| formula | symmetry | case | method | remark | result |
|---|---|---|---|---|---|
| trigonal GaIn2N3 | P-3m1 | -1% biaxial strain in the (0001) plane | PET-OMat-S+D3(BJ) (machine-learned potential) | - | total energy per atom referenced to zero strain 3.136 meV/atom; mean in-plane stress σ∥ (positive = tensile) -4.336 GPa |
| Li2IrSb | F-43m | - | rev-vdW-DF2 | - | calculated Eg 0.00 eV |
| VH4O2Br2 | C2/m | - | PBEsol+SOC | not the ground state | largest single-site spin moment (m_max) 2.608 μB; max. abs. orbital moment on a single atom 0.014 μB |
| TiVW2 | P4/mmm | - | HSE | - | calculated Eg 0.00 eV |
| tetragonal Al4PdPt | P4/mmm | - | HSEsol | - | calculated Eg 0.00 eV |
| hexagonal P2RuW | P63/mmc | - | r²SCAN | - | density 10.07 g cm⁻³; ⟨dNN⟩ 2.416 angstrom; cell parameter a 3.336 angstrom; lattice parameter c 11.87 angstrom; ⟨dNN⟩ (Ru site, 6-fold coordination) 2.402 angstrom |
| monoclinic CaP | C2/m | on the lattice of BaP | GGA-PBEsol | - | mean density of states in a window of roughly ±0.2 eV centred on EF 0.067 states/eV per atom |
| CaPdAuP2 | I-4m2 | - | r²SCAN | - | electron-phonon resistivity at 300 K 54.3 micro-ohm cm |
| rhombohedral ordered Ge0.8Sn0.2S0.2Se0.8 | R3m | +2.25% uniaxial strain along [1-100] | r²SCAN | without LO-TO splitting | maximum zone-center phonon frequency (no LO-TO splitting) 252 cm^-1 |
| TlYTe2 | R3m | - | DFT-LDA | doubtful: the gap is so narrow that the bands may be crossed or inverted | calculated Eg 0.11 eV |
| trigonal C5Mo2TiW2 | P3m1 | - | HISS | - | calculated Eg 0.00 eV |
| rhombohedral ordered Mg0.5Cd0.5CN2 | R-3m | 1 + 1 superlattice | vdW-DF | - | elastic stiffness constant C33 290.2 GPa; elastic stiffness constant C44 9.27 GPa; Hill-averaged Poisson ratio 0.371 |
| monoclinic Mg2Nb2Se7 | C2/m | - | GGA-PBEsol | without LO-TO splitting | maximum zone-center phonon frequency (no LO-TO splitting) 297 cm^-1 |
| tetragonal Au2Os3RuSc6 | I4mm | - | r²SCAN+SOC | - | mean atomic volume 17.2 Å³ per atom |
| tetragonal Cu2Sc3Zn | P4/mmm | +1% uniaxial strain along [110], other dimensions held | MACE-MPA-0 (machine-learned potential) | - | lowest ω_opt(Γ) (< 0 if imaginary) 87.87 cm^-1 |
| tetragonal CuIrW2 | I4/mmm | - | GGA-PBEsol | - | direction-averaged resistivity scaling figure of merit (ρ0λ) 7.556 10⁻¹⁶ Ω m²; ρλ figure of merit for basal-plane transport 6.216 10⁻¹⁶ Ω m²; (ρλ)_c 13.28 10⁻¹⁶ Ω m²; Hill-averaged Poisson ratio 0.368 |